{"compound": "third transition state in the aqueous cleavage of the Si-N bond of SiH2(NH2)-NHSiH3 (a cluster model of hydrogen-rich nitride or polysilazane) by F⁻", "system": "3 further explicit waters, etchant at 1 mol/L, associative path; at this point: Si-O forms", "method": "B3LYP-D4/C-PCM", "distance between the central Si and the leaving N [angstrom]": 1.784, "imaginary frequency magnitude [cm-1]": 166, "length of the forming Si–O bond [angstrom]": 2.434, "angle θ between the incipient bond and the bond to the leaving group (LG) [°]": 178}
{"compound": "amorphous ternary oxide containing indium and gallium in a mole ratio of 1 to 2", "system": "O atom (bonded to 2 In and 2 Ga at 1.92 to 2.29 Å), sample 1, generated by quenching, no defect introduced", "method": "LAK on r2SCAN geometries", "remark": "such values missed their lab check; a learned potential made the glass", "¹⁷O quadrupole coupling C_Q (eQV_zz/h) [MHz]": 2.74}
{"compound": "reaction Ru(dmbd)(CO)3(g) + 3 [Al(N(CH3)2)3]2(g) → RuAl6(s) + dmbd(g) + 9 HN(CH3)2(g) + 9 CH3NCH2(g) + 3 CO(g)", "system": "dmbd: 2,3-dimethylbutadiene", "method": "optB88-vdW//rev-vdW-DF2", "remark": "this method missed its lab check, putting depositions too far uphill", "electronic reaction energy ΔEr [eV]": 23.12, "reaction free energy at 200 °C with each gas at 1 bar [eV]": 7.46, "reaction free energy at 300 °C with each gas at 1 bar [eV]": 4.46, "reaction free energy at 400 °C with each gas at 1 bar [eV]": 1.49}
{"compound": "gaseous AlH3(PMe3)⁻", "system": "doublet, in loosely held pieces, anion of: trihydrido(trimethylphosphine)aluminium", "method": "ωB97X-D3(BJ)", "remark": "the ion is at best metastable", "closest Al-H distance [angstrom]": 1.639, "Al–P separation [angstrom]": 4.960}
{"compound": "atomic F adsorbed on 4H-SiC(0001), with one OH on each top Si atom", "system": "at an adsorbate coverage of 1.02 per square nanometre", "method": "r2SCAN+rVV10", "remark": "a self-trapped state could be lower; the gap nearly closes, so it's sensitive to the cell and method; an idealized termination", "E_ads,nl (nonlocal dispersion part of the adsorption energy) [eV]": -0.06, "ΔZPE of adsorption [eV]": 0.05, "top harmonic vibrational wavenumber of the adsorbate [cm-1]": 338}
{"compound": "reaction CH3O* → HCHO* + H* on Si-terminated ZrSi2(021) (axes c < a < b)", "method": "harmonic transition-state theory on optB88-vdW//rev-vdW-DF2", "remark": "the same calculation in rev-vdW-DF2 missed its lab check on barriers", "200 °C forward rate constant, log10(k/s⁻¹)": -4.3, "300 °C forward rate constant, log10(k/s⁻¹)": -1.4, "400 °C forward rate constant, log10(k/s⁻¹)": 0.6, "log10(k_rev/s⁻¹) at 300 °C, per site at unit coverages": 1.8}
{"compound": "TaBe2", "space_group": "Fd-3m", "system": "r2SCAN structure", "method": "HSE06", "average carrier speed at the Fermi level [×10⁵ m/s]": 5.23}
{"compound": "amorphous ternary oxide containing indium and gallium in a mole ratio of 1 to 1", "system": "H atom (neighbours In at 1.87 Å (which has 5 O), In at 2.33 Å (6 O); nearest O at 2.65 and 2.71 Å) at interstitial H (charge -1; as H on metal; nearest metals In at 1.9 Å, In at 2.3 Å, In at 2.7 Å, In at 3.2 Å and Ga at 3.4 Å)", "method": "LAK on r2SCAN geometries", "remark": "such values missed their lab check, which had only other elements; a learned potential made the glass; usually not the lowest form at this charge", "²H quadrupole coupling constant C_Q [MHz]": 0.043, "quadrupolar asymmetry parameter ηQ": 0.30}
{"compound": "alpha-quartz SiO2", "system": "O self-interstitial, spin state with total moment 0 μB for defect charge 0 and 1 μB for defect charge -1", "method": "HSE06", "remark": "a lower electronic state was found; from an extrapolated curve; such barriers missed their lab check, and real ones can be far lower", "classical barrier to electron trapping by the defect in charge state 0, from configuration-coordinate curves [eV]": 0.28, "Marcus electron-capture barrier, q = 0 [eV]": 0.08, "hole capture barrier from Marcus theory (initial charge state -1) [eV]": 0.03}
{"compound": "bare NiSi(010), in the setting Pnma, whose b is the shortest axis", "system": "surface Ni atom (bonded to 4 Si, and to Cl of the adsorbate; 0.1 Å above the adsorbate-free surface's top heavy atom; one of 2 alike) beside intact adsorbed SiHCl3, coverage 0.89 per nm²", "method": "RPBE ΔSCF on r2SCAN+rVV10 geometries", "remark": "its lab check passed, but had no case like this; the thin slab distorts; the surface is metastable, as it has a lower form; its calibration, in a metal, may not carry over; at best metastable, as a reacted form is lower", "Ni 2p3/2 binding energy (referenced to the Fermi level, calibrated to one measured line) [eV]": 852.84}
{"compound": "C-type Dy2O3", "system": "Mo interstitial", "method": "r²SCAN", "shortest Mo–O bond length, q = +6 [angstrom]": 1.93, "shortest Mo–O bond length, q = +5 [angstrom]": 1.90, "shortest Mo–O bond length, q = +4 [angstrom]": 2.02, "shortest Mo–O bond length, q = +3 [angstrom]": 2.13, "shortest Mo–O bond length, q = +2 [angstrom]": 2.19, "shortest Mo–O bond length, q = +1 [angstrom]": 2.25}
{"compound": "antipolar orthorhombic (Pbca) HfO2 with Zr on 25% of the cation sites, with the dopants filling adjacent cation planes in turn, normal to the polar phase's a axis", "system": "Hf24Zr8O64 supercell, cell shape and volume relaxed to zero stress", "method": "PBEsol", "shortest pseudocubic lattice parameter [angstrom]": 4.998, "middle pseudocubic lattice parameter [angstrom]": 5.052, "length of the longest pseudocubic cell edge [angstrom]": 5.226}
{"compound": "gaseous Mg(NMe2)2⁺", "system": "doublet, cation of: bis(dimethylamido)magnesium", "method": "ωB97X-D3(BJ)", "charge on the Mg atom from Hirshfeld population analysis (HPA) [e]": 0.83, "lowest Hirshfeld charge on a single dimethylamido ligand [e]": -0.25, "most positive Hirshfeld fragment charge of a dimethylamido (NMe2) ligand [e]": 0.41, "Hirshfeld spin population on the Mg atom": 0.03, "minimum Hirshfeld spin population on a single dimethylamido ligand": 0.00, "highest Hirshfeld fragment spin population among the dimethylamido ligands": 0.97}
{"compound": "reactant-side complex in the gas-phase protolytic ligand exchange TiBr4 + HN(CH3)2 → Ti(N(CH3)2)Br3 + HBr", "system": "multiplicity: singlet", "method": "ωB97X-D3(BJ)", "entropy minus the summed entropies of the isolated reactants, all at 1 bar and 298 K [J/(mol K)]": -163.3, "Hirshfeld charge of the first reactant fragment [e]": -0.21}
{"compound": "HfSiO4", "space_group": "I41/amd", "system": "La on Hf's site, in its lowest form at each charge", "method": "HSEsol", "remark": "the supercell may bias an open shell's anisotropy; not checked against measurements", "dE_f/dε_∥ ((001) biaxial strain, tension positive, charge state +1, EF = E_VBM) [meV/%]": -288, "strain sensitivity of the defect formation energy under [100] uniaxial tensile stress, signed minimum over orientations (q = +1, Fermi level at VBM) [meV/%]": -138, "strain coefficient of the formation energy (tension positive) for uniaxial loading along [100] with free lateral relaxation, most positive over orientations, charge +1, Fermi level at EV [meV/%]": -134}
{"compound": "the gas-phase ion-pair formation e⁻ + i-C3F7I → CF3CFI⁻ + CF3⁺ + e⁻", "system": "parent molecule: heptafluoro-2-iodopropane", "method": "PBE0-D3(BJ)//ωB97X-D3(BJ)", "remark": "not checked against measurements", "thermodynamic energy threshold E_thr at 0 K [eV]": 10.49}